First-principles data

Within ωB97M-V//ωB97X-D3(BJ), gaseous NiH(iPr-amd) (name: (N,N'-diisopropylacetamidinato)hydridonickel) (remark: not checked against measurements; a ground state's spin is unsure) is found to have an adiabatic ionization energy of 7.24 eV.
gaseous TeCl(NHtBu) (name: (tert-butylamido)chlorotellurium) was studied in B2GP-PLYP-D3(BJ)//ωB97X-D3(BJ) (remark: not checked against measurements; the ion is at best metastable), where its adiabatic ionization energy equals 7.75 eV.
Within r2SCAN-D4//ωB97X-D3(BJ), gaseous MoCl4(NMe2) (name: tetrachloro(dimethylamido)molybdenum) (remark: not checked against measurements; the ion is at best metastable) is found to have an adiabatic ionization energy of 8.03 eV.
Within B2GP-PLYP-D3(BJ)//ωB97X-D3(BJ), gaseous Nb(tBu)F4 (name: (tert-butyl)tetrafluoroniobium) (remark: not checked against measurements; the ion is at best metastable) is found to have an adiabatic ionization energy of 8.72 eV.
Within PBE0-D3(BJ)//ωB97X-D3(BJ), gaseous NiCl2(tmeda) (name: dichloro(tetramethylethylenediamine)nickel) (remark: not checked against measurements; a ground state's spin is unsure) is found to have an adiabatic ionization energy of 8.07 eV.
Within ωB97M-V//ωB97X-D3(BJ), gaseous ScCl2(py) (name: dichloro(pyridine)scandium) (remark: not checked against measurements) is found to have an adiabatic ionization energy of 5.81 eV.